At the DFT-r2SCAN level, cubic K2AcIO6 (Fm-3m, No. 225) shows a formation energy from the elements of -1.8 eV atom⁻¹.

According to DFT-r2SCAN, rhombohedral intermetallic MgMnPt4Al2 (R-3m, No. 166) has a formation energy from the elements of -0.9 eV atom⁻¹.

According to r2SCAN+rVV10, orthorhombic La2CoSe (lanthanum cobalt selenide) (Cmcm, No. 63) has a formation energy from the elements of -1.1 eV atom⁻¹.

According to DFT-r2SCAN, rhombohedral Tl2PbP2O7 (R32, No. 155) has a formation energy from the elements of -1.9 eV atom⁻¹.

According to DFT-r2SCAN, orthorhombic BaSm2ZnO5 (barium samarium zinc oxide) (Pnma, No. 62) has a formation energy from the elements of -3.1 eV atom⁻¹.

According to DFT-r2SCAN, triclinic MgV4S8 (magnesium vanadium sulfide) (P-1, No. 2) has a formation energy from the elements of -1.2 eV atom⁻¹.

According to DFT-r2SCAN, tetragonal K4Ag3F10 (potassium silver fluoride) (I4/mmm, No. 139) has a formation energy from the elements of -2.1 eV atom⁻¹.

According to r2SCAN+rVV10, monoclinic CsLaHgI6 (cesium lanthanum mercury iodide) (C2, No. 5) has a formation energy from the elements of -1.2 eV atom⁻¹.

According to r2SCAN+rVV10, monoclinic ErICl2 (C2/m, No. 12) has a formation energy from the elements of -2.3 eV atom⁻¹.

According to DFT-r2SCAN, ZrFeAs (Pnma) has a formation energy from the elements of -0.8 eV atom⁻¹.

At the r2SCAN+rVV10 level, triclinic C16H14N2O10 (P-1, No. 2) shows a formation energy from the elements of -0.5 eV atom⁻¹.

At the r2SCAN+U level, monoclinic RbIn2MoF8 (rubidium indium molybdenum fluoride) (C2/m, No. 12) shows a formation energy from the elements of -2.6 eV atom⁻¹.

At the DFT-r2SCAN level, rhombohedral intermetallic Hf2RuAl3 (R-3m, No. 166) shows a formation energy from the elements of -0.6 eV atom⁻¹.

According to DFT-r2SCAN, TiNi5Al4 (P4/mmm) has a formation energy from the elements of -0.6 eV atom⁻¹.

At the DFT-r2SCAN level, monoclinic intermetallic MgAuZn3 (P2_1/m, No. 11) shows a formation energy from the elements of -0.2 eV atom⁻¹.

At the r2SCAN+rVV10 level, monoclinic Ag2PbCl6 (silver lead chloride) (C2/c, No. 15) shows a formation energy from the elements of -0.8 eV atom⁻¹.

At the DFT-r2SCAN level, monoclinic intermetallic Sr3Mg7Ga4 (C2/m, No. 12) shows a formation energy from the elements of -0.3 eV atom⁻¹.

According to r2SCAN+rVV10, monoclinic Rb2HgZn2Se4 (rubidium mercury zinc selenide) (C2/m, No. 12) has a formation energy from the elements of -0.9 eV atom⁻¹.

At the r2SCAN+rVV10 level, C6H9ClN2O2 (C2/c) shows a formation energy from the elements of -0.3 eV atom⁻¹.

According to DFT-r2SCAN, rhombohedral Ca4Ce3PuN8 (calcium cerium plutonium nitride) (R-3m, No. 166) has a formation energy from the elements of -1.5 eV atom⁻¹.

At the DFT-r2SCAN level, rhombohedral BiSc6O12 (bismuth scandium oxide) (R-3, No. 148) shows a formation energy from the elements of -3.1 eV atom⁻¹.

At the DFT-r2SCAN level, CoIr (P2/m) shows a formation energy from the elements of 0.1 eV atom⁻¹.

According to DFT-r2SCAN, monoclinic CoFeS4 (cobalt iron sulfide) (P2/m, No. 10) has a formation energy from the elements of -0.5 eV atom⁻¹.

At the DFT-r2SCAN level, cubic intermetallic CaY12Ni6 (Im-3, No. 204) shows a formation energy from the elements of -0.2 eV atom⁻¹.